Compound & System & Functional & Remark & Isotropic part of the ⁴⁷Ti hyperfine tensor [MHz] & ⁴⁷Ti anisotropic hyperfine coupling b (A∥ = a + 2b) [MHz] \\
\hline
rutile titanium dioxide & Os_Ti, charge +3, spin 1/2, about D2h symmetry, nucleus: Ti with 6 O at 1.91 to 2.09 Å, 3.64 Å from the atom with the most spin, mean of 4 alike & r²SCAN on HSE06 geometries & hardly checked against measurements for such a metal; in a test radical the isotropic part was over 25% off the all-electron value & -3.44 & -0.43 \\